DFT results

r2SCAN+rVV10 gives m-phase HfO2 (P21/c) containing indium at 6.25% and niobium at 6.25% of all cations (relaxed lattice parameters and positions (zero stress), one Hf28In2Nb2O64 SQS, no configurational averaging) an effective coordination number of In of 6.5, a mean bond length of In of 2.186 Å, an effective coordination number of Hf of 6.7, a mean bond length of Hf of 2.125 Å, an effective coordination number of Nb of 6.5 and a mean bond length of Nb of 2.043 Å. r2SCAN+rVV10 predicts that an anatase cell of 8 TiO2 units with 1 In and 1 P occupying Ti positions (lowest-energy configuration in the search, zero-stress geometry, symmetry Cm) (remark: not checked against measurements) has an effective coordination number of In of 5.5, a largest displacement of In from its ideal site of 0.16 Å, a mean bond length of P of 1.638 Å, a shortest bond of P of 1.585 Å, an effective coordination number of P of 4.7 and a largest displacement of P from its ideal site of 0.36 Å. r2SCAN+rVV10 predicts that m-phase HfO2 (P21/c) containing indium at 12.5% and tantalum at 12.5% of all cations (relaxed lattice parameters and positions (zero stress), one Hf24In4Ta4O64 SQS, no configurational averaging) has an effective coordination number of In of 6.4, a mean bond length of In of 2.181 Å, an effective coordination number of Hf of 6.7, a mean bond length of Hf of 2.125 Å, an effective coordination number of Ta of 6.5 and a mean bond length of Ta of 2.040 Å. r2SCAN+rVV10 predicts that tetragonal P42/nmc ZrO2 with In and Ta substituting 3.12% and 3.12% of the cations, respectively (relaxed lattice parameters and positions (zero stress), one Zr30InTaO64 SQS, no configurational averaging) has an effective coordination number of In of 6.0, a mean bond length of In of 2.180 Å, an effective coordination number of Zr of 6.6, a mean bond length of Zr of 2.153 Å, an effective coordination number of Ta of 4.6 and a mean bond length of Ta of 1.948 Å.